DFT results

transition-state theory on ωB97M-V//r²SCAN+rVV10 gives tetrakis(dimethylamido)hafnium adsorbed on a full inhibitor layer of (3-aminopropyl)triethoxysilane (bound by APTES → SiC9H22NO3* + H*; 1.7 per nm²), less one molecule per cell, on amorphous Si₃N₄ with 4.3×10¹⁴ cm⁻² NH₂ and 4.3×10¹⁴ cm⁻² NH (A = 1.16 nm² per cell) (remark: not checked against measurements; one patch of a glass that a learned potential made; the slab has a lower form; with estimated vibrations) a log10 of the rate constant of molecular desorption in s⁻¹ (150 °C) of 10.2.
transition-state theory on ωB97M-V//r²SCAN+rVV10 gives H2 adsorbed on amorphous WO₃ with 4.1 OH·nm⁻² representing the native oxide on tungsten, following the surface reaction O-H* + MoOF₄ → O-MoOF₃* + HF (A = 1.46 nm² per cell) (remark: not checked against measurements; one patch of a glass that a learned potential made; the precursor's own reaction is doubtful) a log10 of the rate constant of molecular desorption in s⁻¹ (350 °C) of 13.0 and a log10 of the rate constant of molecular desorption in s⁻¹ (450 °C) of 12.9.
transition-state theory on HSE06-D3(BJ)//r²SCAN+rVV10 gives H2 adsorbed on amorphous MoO3 with 4.1 OH per nm² (a model of molybdenum's native oxide), carrying the product of O-H* + Ru(dmpd)2 → O-Ru(dmpd)* + Hdmpd (1.46 nm² cell) (remark: not checked against measurements; one patch of a glass that a learned potential made; the precursor's own reaction is doubtful) a log10 of the rate constant of molecular desorption in s⁻¹ (150 °C) of 12.6, a log10 of the rate constant of molecular desorption in s⁻¹ (250 °C) of 12.8, a log10 of the rate constant of molecular desorption in s⁻¹ (350 °C) of 12.9 and a log10 of the rate constant of molecular desorption in s⁻¹ (450 °C) of 13.0.
transition-state theory on optB88-vdW//r²SCAN+rVV10 gives tetrakis(dimethylamido)hafnium adsorbed on a full inhibitor layer of aniline (bound by aniline + OH* → C6H6N* + H2O; 4.9 per nm²), less one molecule per cell, on hydroxyl-covered wurtzite ZnO(0001) (bridging OH coverage 5.6 nm⁻²) (A = 1.44 nm² per cell) (remark: not checked against measurements; the polar slab has an unscreened field; with estimated vibrations) a log10 of the rate constant of molecular desorption in s⁻¹ (150 °C) of 9.4, a log10 of the rate constant of molecular desorption in s⁻¹ (250 °C) of 11.3 and a log10 of the rate constant of molecular desorption in s⁻¹ (350 °C) of 12.5.
transition-state theory on r²SCAN+rVV10 gives MoO2Cl2 adsorbed on Cu(100), with half a layer of Cl in fourfold hollows (c(2×2)) (1.01 nm² cell) (remark: not checked against measurements) a log10 of the rate constant of molecular desorption in s⁻¹ (150 °C) of 12.5.
transition-state theory on r²SCAN+rVV10 predicts that MoO2Cl2 adsorbed on a full inhibitor layer of methanethiol (bound by MeSH → CH3S* + ½ H2; 6.2 per nm²) on clean TiN(100) surface (A = 1.78 nm² per cell) (remark: not checked against measurements; it binds more strongly between the inhibitors; its electronic state is in doubt; rates may be too high at low temperature; with estimated vibrations) has a log10 of the rate constant of molecular desorption in s⁻¹ (250 °C) of 12.3.
transition-state theory on optB88-vdW//r²SCAN+rVV10 gives bis(ethylbenzene)molybdenum adsorbed on a full inhibitor layer of butanethiol (bound by BuSH → C4H9S* + ½ H2; 6.1 per nm²) on clean W(110) (A = 1.48 nm² per cell) (remark: not checked against measurements; a structure isn't fully relaxed; with estimated vibrations) a log10 of the rate constant of molecular desorption in s⁻¹ (150 °C) of 10.6, a log10 of the rate constant of molecular desorption in s⁻¹ (250 °C) of 12.1 and a log10 of the rate constant of molecular desorption in s⁻¹ (350 °C) of 13.1.
transition-state theory on optB88-vdW//r²SCAN+rVV10 gives HfCl4 adsorbed on a full inhibitor layer of butyltrihydroxysilane (bound by Si(nBu)(OH)3 → SiC4H11O3* + ½ H2; 5.1 per nm²), less one molecule per cell, on clean Ru(0001) (A = 1.57 nm² per cell) (remark: not checked against measurements; it binds more strongly between the inhibitors; the reference layer relaxed to a lower form; with estimated vibrations) a log10 of the rate constant of molecular desorption in s⁻¹ (150 °C) of 10.9, a log10 of the rate constant of molecular desorption in s⁻¹ (250 °C) of 12.0 and a log10 of the rate constant of molecular desorption in s⁻¹ (350 °C) of 12.7.
transition-state theory on r²SCAN+rVV10 predicts that tetrakis(dimethylamido)hafnium adsorbed on a full inhibitor layer of ethanol (bound by EtOH → C2H5O* + ½ H2; 7.8 per nm²), less one molecule per cell, on distorted bare cubic TaN(100) surface (A = 1.54 nm² per cell) (remark: not checked against measurements; its electronic state is in doubt; the ideal slab's distortion is peculiar to this cell; with estimated vibrations) has a log10 of the rate constant of molecular desorption in s⁻¹ (150 °C) of 12.5.
transition-state theory on rev-vdW-DF2//r²SCAN+rVV10 gives (cyclopentadienyl)tris(dimethylamido)hafnium adsorbed on a full inhibitor layer of 1-hexyne (bound by BuCCH + OH* → C6H9* + H2O; 5.0 per nm²), less one molecule per cell, on amorphous HfO₂ with 6.7 OH per 100 Å² of surface (A = 1.19 nm² per cell) (remark: not checked against measurements; one patch of a glass that a learned potential made; with estimated vibrations) a log10 of the rate constant of molecular desorption in s⁻¹ (150 °C) of 12.3.
transition-state theory on rev-vdW-DF2//r²SCAN+rVV10 gives H2 adsorbed on Si(100)-(2×1), with one H on each dimer atom, carrying the product of Si-H* + MoCp2H2 → Si-MoH2(C5H5)* + CpH (1.18 nm² cell) (remark: not checked against measurements; the precursor's own reaction is doubtful) a log10 of the rate constant of molecular desorption in s⁻¹ (150 °C) of 11.6, a log10 of the rate constant of molecular desorption in s⁻¹ (250 °C) of 11.6, a log10 of the rate constant of molecular desorption in s⁻¹ (350 °C) of 11.5 and a log10 of the rate constant of molecular desorption in s⁻¹ (450 °C) of 11.4.
transition-state theory on optB88-vdW//r²SCAN+rVV10 predicts that MoO2Cl2 adsorbed on a full inhibitor layer of 3-hexyne (bound by hexyne + H* → C6H11*; 2.8 per nm²) on wurtzite CoO(0001) with 5.7 bridging OH per nm² (a model of native cobalt oxide) (A = 1.40 nm² per cell) (remark: not checked against measurements; this method nearly closes the oxide's gap; with estimated vibrations) has a log10 of the rate constant of molecular desorption in s⁻¹ (250 °C) of 11.5 and a log10 of the rate constant of molecular desorption in s⁻¹ (400 °C) of 12.7.
transition-state theory on rev-vdW-DF2//r²SCAN+rVV10 gives methoxo(methyl)bis(methylcyclopentadienyl)hafnium adsorbed on 4H-SiC(0001), with one H on each top Si atom (0.98 nm² cell) (remark: not checked against measurements; on the hexagonally stacked one of this polytype's two terraces) a log10 of the rate constant of molecular desorption in s⁻¹ (150 °C) of 12.1.
transition-state theory on optB88-vdW//r²SCAN+rVV10 predicts that H2 adsorbed on a full inhibitor layer of aniline (bound by aniline → C6H6N* + H*; 1.4 per nm²) on dried amorphous SiO2, with strained, exposed Si and 1.4 free OH per nm² (1.45 nm² cell) (remark: r2SCAN+rVV10 missed its lab check on layers' densities and losses; one patch of a glass that a learned potential made; the slab has a lower form) has a log10 of the rate constant of molecular desorption in s⁻¹ (250 °C) of 13.0, a log10 of the rate constant of molecular desorption in s⁻¹ (350 °C) of 13.0 and a log10 of the rate constant of molecular desorption in s⁻¹ (450 °C) of 13.0.
transition-state theory on r²SCAN+rVV10 predicts that MoOF4 adsorbed on a full inhibitor layer of acetylacetone (enol) (bound by Hacac + OH* → C5H7O2* + H2O; 3.6 per nm²), less one molecule per cell, on amorphous Al₂O₃ with 7.2 OH per 100 Å² of surface (A = 1.11 nm² per cell) (remark: not checked against measurements; one patch of a glass that a learned potential made; the slab has a lower form; with estimated vibrations) has a log10 of the rate constant of molecular desorption in s⁻¹ (250 °C) of 5.9, a log10 of the rate constant of molecular desorption in s⁻¹ (400 °C) of 8.6 and a log10 of the rate constant of molecular desorption in s⁻¹ (550 °C) of 10.2.
transition-state theory on optB88-vdW//r²SCAN+rVV10 gives tricarbonyl(2,3-dimethylbutadiene)ruthenium adsorbed on hydrogen-passivated Si₀.₅Ge₀.₅(100)-(2×1) surface with a single H on every dimer atom (A = 1.22 nm² per cell) (remark: not checked against measurements; one random arrangement of the alloy) a log10 of the rate constant of molecular desorption in s⁻¹ (150 °C) of 10.4, a log10 of the rate constant of molecular desorption in s⁻¹ (250 °C) of 11.9 and a log10 of the rate constant of molecular desorption in s⁻¹ (350 °C) of 12.8.
transition-state theory on ωB97M-V//r²SCAN+rVV10 predicts that H2 adsorbed on amorphous Ta2O5 with 4.7 OH per nm², carrying the product of O-H* + RuCpEt(CO)2 → O-Ru(C5H5)(CO)2* + C2H6 (1.27 nm² cell) (remark: not checked against measurements; one patch of a glass that a learned potential made; the slab has a lower form) has a log10 of the rate constant of molecular desorption in s⁻¹ (250 °C) of 13.0, a log10 of the rate constant of molecular desorption in s⁻¹ (350 °C) of 13.0 and a log10 of the rate constant of molecular desorption in s⁻¹ (450 °C) of 13.0.
transition-state theory on ωB97M-V//r²SCAN+rVV10 gives H2 adsorbed on hydroxylated monoclinic ZrO₂(-111) slab with 4.5 bridging OH groups per square nanometre, bearing the O-H* + MoOCl₄ → O-MoOCl₃* + HCl product (A = 1.33 nm² per cell) (remark: not checked against measurements) a log10 of the rate constant of molecular desorption in s⁻¹ (150 °C) of 12.8 and a log10 of the rate constant of molecular desorption in s⁻¹ (250 °C) of 13.0.